Zr3MnO (Pm-3m, no. 221), -3% uniaxial strain along [110]
functional: r2SCAN+rVV10
average volume per atom: 17.3 Å³ per atom

In3AlSb2As2 (C2, no. 5)
functional: SevenNet-l3i5 (machine-learned potential)
average volume per atom: 31.2 Å³ per atom